DFT results

When the gas-phase adduct of NiCl₂ with HI preceding protonolysis to NiClI and HCl (triplet state) is calculated with ωB97X-D3(BJ), the entropy difference ΔS vs. free reactants (298 K, 1 bar) is -105.2 J/(mol K), the net Hirshfeld charge on the first reactant moiety is -0.29 e and the summed atomic spin populations Σρ_spin of the reactant 1 fragment is 1.90.
We ran LC-ωPBE-D3(BJ)/SMD//B3LYP-D4 on the aqueous cleavage of the Ge-O bond of Ge(OGeH3)(OH)2-OGeH3 (a cluster model of GeO2) by OH⁻ (3 further explicit waters, etchant at 1 mol/L, associative path) (remark: this method missed its lab check) and found that its ΔG of the reactant complex vs. separated reactants (25 °C) is 3.7 kJ mol⁻¹, its first transition-state free energy with respect to infinitely separated reactants (germanium–oxygen bond formation and hydrogen transfer, 25 °C) is 37.6 kJ mol⁻¹, its Gibbs energy of the addition intermediate at 25 °C measured from the isolated reactants is -0.5 kJ mol⁻¹, its ΔG(isolated reactants → transition state 2) for cleavage of the Ge–O bond at 25 °C is 34.2 kJ mol⁻¹ and its Gibbs free energy change from the separated reactants to the product complex at 25 °C is 5.6 kJ mol⁻¹.
When an O atom (bonded to 2 Ga and 2 Zn at 1.88 to 2.11 Å) in amorphous In-Ga-Zn oxide (In:Ga:Zn = 1:3:6) (defect-free, quenched sample 8) is calculated with HSE06 on r2SCAN geometries (remark: such values missed their lab check; a learned potential made the glass), the ¹⁷O C_Q is 1.54 MHz.
When SnAu [No. 194] (NiAs-type crystal, [-12-10] shear loading on (10-10), cell otherwise free to relax) is calculated with DFT-r2SCAN (remark: past the first instability in r2SCAN), the true stress in shear at 31.5% strain is 3.24 GPa, the true stress in shear at 33.2% strain is 3.18 GPa and the true stress in shear at 35% strain is 2.98 GPa.
When the intermediate state in Hf-O bond cleavage by F⁻(aq) in HfO₂ modeled as the cluster Hf(OH)₃-OHf(OH)₃ (4 further explicit waters, etchant at 1 mol/L, a path on which the metal first binds the new group; at this point: with the bond whole and a new group other than water on the metal) is calculated with ωB97M-V/SMD//B3LYP-D4, the Wiberg bond order between the central Hf and the leaving O is 0.46, the IAO atomic charge at the Hf centre is 1.75 e, the leaving-oxygen IAO charge is -0.82 e and the WBI(Hf–F, new bond) is 0.62.
We ran DD-r2SCAN on the magnesium–scandium complex (Mg_Si–Sc_Si) in 4H-silicon carbide (charge-state-specific ground-state geometry) (remark: the spin is unsure; not checked against measurements) and found that its defect relaxation volume in charge state -1 at EF = E_VBM is 16.7 Å³, its ΔV_rel (q = -1, EF = EC) is 16.2 Å³, its linear strain dependence of the formation energy under in-plane biaxial tension on (001), defect charge -1, Fermi level pinned at the valence band edge is -493 meV/%, its minimum ∂E_form/∂ε over orientations, uniaxial tension along [100] with lateral relaxation, charge state -1, Fermi level at Ev is -226 meV/% and its max. dE_f/dε over orientations (uniaxial stress ∥ [100], tensile ε > 0, q = -1, EF = E_VBM) is -169 meV/%.
We ran RPBE + harmonic transition-state theory on rescaled r2SCAN geometries and vibrations on Br migration by the interstitial mechanism in Pt [Fm-3m] (remark: not checked against measurements; run without spin, though r2SCAN would give the crystal moments; the small cell strains the interstitial, raising its energy; the small cell strains the saddle, raising its energy; most of the impurity would be trapped at vacancies, so a measured diffusivity would be lower) and found that its log10 of the diffusion coefficient in m²/s at 100 °C is -12.3, its log10 of the diffusion coefficient in m²/s at 400 °C is -9.6, its log10 of the diffusion coefficient in m²/s at 800 °C is -8.4, its effective activation energy of diffusivity, −kB d(ln D)/d(1/T), at 400 °C is 0.44 eV and its log10 D0 (D0 in m²/s, T = 400 °C) is -6.4.
We ran DFT-r2SCAN on a Ga atom (bonded to 4 O; 3.77 Å from the defect) at interstitial H (charge -1; as H on metal; nearest metals In at 1.8 Å, Ga at 2.5 Å, Ga at 2.7 Å, Ga at 2.9 Å and Ga at 3.0 Å) in a-InGaO (In:Ga = 1:5) (remark: such values missed their lab check; a learned potential made the glass; usually not the lowest form at this charge) and found that its ⁷¹Ga quadrupole coupling C_Q (eQV_zz/h) is -15.5 MHz and its EFG tensor asymmetry is 0.54.